DFT results

When In on Al's site in alpha-Al2O3 (R-3c) (charge +1, spin 1/2, about C1 symmetry, nucleus: O with 4 Al at 1.89 to 2.10 Å, 2.39 Å from the atom with the most spin) is calculated with r2SCAN on HSE06 geometries, the ¹⁷O nuclear quadrupole coupling e²Qq/h is -3.78 MHz and the Voronoi spin population of the atom is 0.311 electrons.
When C substituting for O (C_O) in monoclinic HfZrO4 (HZO) (Pc, no. 7) (polar orthorhombic phase, Hf and Zr in alternate (001) planes, charge -1, spin 1/2, on the O site with 2 Hf and 2 Zr at a mean 2.19 Å, about C1 symmetry, nucleus: O with 2 Zr at 2.13 to 2.25 Å and 2 Hf at 2.15 to 2.27 Å, 2.53 Å from the atom with the most spin) is calculated with r2SCAN on HSE06 geometries (remark: this charge is never the stable one), the ¹⁷O nuclear quadrupole coupling e²Qq/h is -1.21 MHz and the Voronoi spin population of the atom is 0.067 electrons.
We ran r2SCAN on HSE06 geometries on a Cu interstitial defect (Cu_i) in α-quartz silica (P3_221, no. 154) (charge 0, spin 1/2, about C2 symmetry, nucleus: O with 2 Si at 1.61 to 1.62 Å, 3.01 Å from the atom with the most spin, mean of 2 alike) (remark: this charge is never the stable one) and found that its ¹⁷O nuclear quadrupole coupling e²Qq/h is -5.09 MHz and its Voronoi spin population of the atom is 0.007 electrons.
When B substituting for Si (B_Si) in tetragonal HfSiO4 (hafnium silicate) (I4_1/amd, no. 141) (charge +1, spin 1, about C2v symmetry, nucleus: O with 1 B at 1.55 Å and 2 Hf at 2.32 to 2.46 Å, with the most spin, mean of 2 alike) is calculated with r2SCAN on HSE06 geometries (remark: a lower, rearranged state exists), the ¹⁷O nuclear quadrupole coupling e²Qq/h is -11.3 MHz and the Voronoi spin population of the atom is 0.753 electrons.
When a vacant Ti site (Va_Ti) in rutile titanium dioxide (P4_2/mnm, no. 136) (charge -3, spin 1/2, about C1 symmetry, nucleus: O with 2 Ti at 1.75 to 1.85 Å, 2.8 Å from the atom with the most spin) is calculated with r2SCAN on HSE06 geometries (remark: this charge is never the stable one), the ¹⁷O nuclear quadrupole coupling e²Qq/h is -0.79 MHz and the Voronoi spin population of the atom is 0.027 electrons.
We ran r2SCAN on HSE06 geometries on Co substituting for Hf (Co_Hf) in monoclinic hafnium oxide (charge +2, spin 3/2, about C1 symmetry, nucleus: O with 3 Hf at 2.13 to 2.20 Å, 2.9 Å from the atom with the most spin) (remark: a lower, rearranged state exists; the ground state is unsure) and found that its ¹⁷O nuclear quadrupole coupling e²Qq/h is -10.6 MHz and its Voronoi spin population of the atom is 0.678 electrons.
We ran r2SCAN on HSE06 geometries on N substituting for O (N_O) in monoclinic zirconia (P2_1/c, no. 14) (charge 0, spin 1/2, on the O site with 3 Zr at a mean 2.09 Å, about C1 symmetry, nucleus: O with 3 Zr at 2.04 to 2.17 Å, 2.79 Å from the atom with the most spin) (remark: this charge is never the stable one; the sign means little, as η is near 1) and found that its ¹⁷O nuclear quadrupole coupling e²Qq/h is -0.82 MHz.
We ran r2SCAN on HSE06 geometries on a defect pair of antisite Zn on the Ga sublattice and antisite Zn on the Ga sublattice (Zn_Ga–Zn_Ga) in monoclinic InGaZnO4 (IGZO) (P2/m, no. 10) (Ga and Zn ordered in rows, charge 0, spin 1, about C2h symmetry, nucleus: O with 1 Ga at 1.88 Å and 3 Zn at 1.95 to 2.20 Å, 2.8 Å from the atom with the most spin, mean of 4 alike) and found that its ¹⁷O nuclear quadrupole coupling e²Qq/h is 3.85 MHz and its Voronoi spin population of the atom is 0.033 electrons.
We ran DD-PBE0 on HSE06 geometries on Si on Ga's site next to interstitial O in beta-Ga2O3 (C2/m) (charge 0, spin 1/2, on the Ga site with 4 O at a mean 1.84 Å, about C1 symmetry, nucleus: O with 1 Si at 1.76 Å, 2 Ga at 1.92 to 2.02 Å and 1 O at 2.01 Å, 2.01 Å from the atom with the most spin) (remark: this charge is never the stable one; the sign means little, as η is near 1) and found that its ¹⁷O nuclear quadrupole coupling e²Qq/h is -2.29 MHz.
When Mg on Zn's site next to a vacancy of Zn in wurtzite ZnO (P63mc) (charge +1, spin 3/2, about Cs symmetry, nucleus: O with 3 Zn at 2.00 to 2.01 Å, with the most spin, mean of 2 alike) is calculated with r2SCAN on HSE06 geometries, the ¹⁷O nuclear quadrupole coupling e²Qq/h is -6.93 MHz and the Voronoi spin population of the atom is 0.580 electrons.